First-principles data

Formula, Case, Method, Remark, Minimum energy thermochemically required for the reaction at 0 K [eV]
gas-phase dissociative electron attachment e⁻ + Te(NMe2) → Te⁻ + NMe2, -, r2SCAN-D4//ωB97X-D3(BJ), not checked against measurements, -0.15
gas-phase dissociative electron attachment e⁻ + Ti(C5Me5)(OMe)2 → Ti(C5Me5)(OMe)⁻ + OCH3, -, ωB97M-V//ωB97X-D3(BJ), not checked against measurements; a ground state's spin is unsure, 4.32
the gas-phase dissociative electron attachment e⁻ + EtCOOH → CH2C(O)OH⁻ + CH3, parent molecule: propionic acid, B2GP-PLYP-D3(BJ)//ωB97X-D3(BJ), not checked against measurements, 1.87
the gas-phase ion-pair formation e⁻ + BFBr → BBr⁺ + F⁻ + e⁻, -, ωB97M-V//ωB97X-D3(BJ), not checked against measurements, 11.77
gas-phase dissociative electron attachment e⁻ + InMe2(PH3) → InMe(PH3) + CH3⁻, -, CCSD(T)//ωB97X-D3(BJ), not checked against measurements, 1.08
process FeOCl₂(g) + e⁻ → FeOCl(g) + Cl⁺(g) + 2e⁻, -, r2SCAN-D4//ωB97X-D3(BJ), not checked against measurements; the double hybrid and the other functionals disagree; a ground state's spin is unsure, 15.93
electron-impact dissociative attachment of BH₃(PH₃) gas forming BH₂(PH₃) and H⁻, -, ωB97M-V//ωB97X-D3(BJ), not checked against measurements, 3.18
process HfBr₄(g) + e⁻ → HfBr₃(g) + Br⁺(g) + 2e⁻, -, B2GP-PLYP-D3(BJ)//ωB97X-D3(BJ), not checked against measurements, 16.30
the gas-phase dissociative electron attachment e⁻ + InH3(OMe2) → InH3⁻ + Me2O, -, ωB97M-V//ωB97X-D3(BJ), not checked against measurements, 0.06
gas-phase CO⁺ formation via e⁻ + InF₃(CO) → InF₃ + CO⁺ + 2e⁻, -, PBE0-D3(BJ)//ωB97X-D3(BJ), not checked against measurements, 14.47
gas-phase dissociative ionization e⁻ + GeCl3(OiPr) → GeCl2(OiPr)⁺ + Cl + 2 e⁻, -, PBE0-D3(BJ)//ωB97X-D3(BJ), not checked against measurements, 11.65
SiCl₂Br⁺ + I + 2e⁻ channel in electron ionization of gaseous SiCl₂BrI, -, ωB97M-V//ωB97X-D3(BJ), not checked against measurements, 10.70
"electron-induced fragmentation of gas-phase AsI into I⁺, a neutral arsenic atom and 2 outgoing electrons", -, B2GP-PLYP-D3(BJ)//ωB97X-D3(BJ), not checked against measurements, 12.33
electron-induced dipolar dissociation of gaseous GeF(OH)₂ into F⁻ and Ge(OH)₂⁺, -, r2SCAN-D4//ωB97X-D3(BJ), not checked against measurements, 9.53
the gas-phase ion-pair formation e⁻ + EtCpH → C6H7⁺ (SMILES [CH2]C1=CC=CC1) + CH3⁻ + e⁻, parent molecule: 1-ethylcyclopentadiene, B2GP-PLYP-D3(BJ)//ωB97X-D3(BJ), not checked against measurements, 9.75
gas-phase ion-pair formation e⁻ + ZnCl(OiPr) → Zn(OiPr)⁺ + Cl⁻ + e⁻, -, r2SCAN-D4//ωB97X-D3(BJ), not checked against measurements, 8.97